PET-OMat-S+D3(BJ) (machine-learned potential) predicts that the (100) surface of BeCdSn2As4 (I-4) (5.8 Å film) has an E_surf of 0.80 J m⁻².
PET-OMat-S (machine-learned potential) gives V5Pt4Ni (101) (P4/mmm) (t_film = 10.5 Å) an E_surf of 2.46 J m⁻².
DFT-PBEsol gives NbW3Mo6 (010) (P2_1/m) (t_film = 4.4 Å) an E_surf of 3.13 J m⁻².
DFT-PBEsol gives Ti2TaRh3 (110) (P4/mmm) (t_film = 6.2 Å) an E_surf of 2.33 J m⁻².
vdW-DF-cx gives CoPt2Ni (11-20) (R-3m) (t_film = 8.0 Å) (remark: doubtful: it includes the strain energy of another functional's geometry) an E_surf of 2.72 J m⁻².
DFT (r2SCAN) predicts that the (11-20) surface of Cd2Zn2S3Se (R3m) (6.0 Å film) has an E_surf of 0.47 J m⁻².
HSE12+SOC gives the (110) surface of Y2ZnAl (P4/mmm) (5.0 Å film) (remark: doubtful: it includes the strain energy of another functional's geometry) an E_surf of 1.23 J m⁻².
DFT (LDA) gives CoAuCuSn3 (10-10) (P-3m1) (t_film = 7.0 Å) (remark: doubtful: it includes the strain energy of another functional's geometry) an E_surf of 1.12 J m⁻².
hybrid DFT (HSE06) predicts that the (11-20) surface of MgLaSc2Pd4 (R-3m) (11.4 Å film) (remark: doubtful: it includes the strain energy of another functional's geometry) has an E_surf of 1.16 J m⁻².
r2SCAN+D3(BJ) gives scandium niobate (110) (C2/c) (t_film = 9.0 Å) an E_surf of 1.27 J m⁻².
GAM gives barium metatantalate (11-20) (P-31m) (t_film = 10.7 Å) (remark: doubtful: it includes the strain energy of another functional's geometry) an E_surf of 0.67 J m⁻².
hybrid DFT (HSE06) gives Ag3In (100) (I4/mmm) (t_film = 6.2 Å) (remark: doubtful: it includes the strain energy of another functional's geometry) an E_surf of 0.82 J m⁻².
MACE-MPA-0 (machine-learned potential) gives SrMgSn (100) (Pnma) (t_film = 12.1 Å) an E_surf of 0.79 J m⁻².
DFT (r2SCAN) gives Mg4Zr5 (100) (I4/mmm) (t_film = 14.1 Å) an E_surf of 1.58 J m⁻².
PET-OMat-S (machine-learned potential) gives MgYAu2 (110) (P4/mmm) (t_film = 9.6 Å) an E_surf of 0.74 J m⁻².
DFT-PBEsol gives ZrCoGe (100) (P4/nmm) (t_film = 7.6 Å) an E_surf of 2.24 J m⁻².
MACE-MPA-0 (machine-learned potential) predicts that AuInBi (11-20) (P3m1) (t_film = 4.7 Å) has an E_surf of 0.40 J m⁻².
r2SCAN+SOC gives the (10-10) surface of Y2Cu6Al (P-3m1) (13.9 Å film) (remark: doubtful: it includes the strain energy of another functional's geometry) an E_surf of 1.35 J m⁻².
PET-OMat-S (machine-learned potential) gives the (001) surface of Fe2Al (I41/amd) (5.6 Å film) an E_surf of 1.62 J m⁻².
DFT-PBEsol gives LiRuO3 (11-20) (R-3c) (t_film = 10.1 Å) an E_surf of 1.16 J m⁻².
DFT (r2SCAN) gives V2Mo (110) (I4/mmm) (t_film = 6.4 Å) an E_surf of 2.81 J m⁻².
DFT (r2SCAN) gives Nb5Te4 (101) (I4/m) (t_film = 3.4 Å) an E_surf of 1.06 J m⁻².
hybrid DFT (HSE06) gives Co4ZnGa3 (11-20) (R-3m) (t_film = 6.0 Å) (remark: doubtful: it includes the strain energy of another functional's geometry) an E_surf of 0.50 J m⁻².
SevenNet-0 (machine-learned potential) gives the (10-11) surface of CuAl4 (R-3m) (9.7 Å film) an E_surf of 0.65 J m⁻².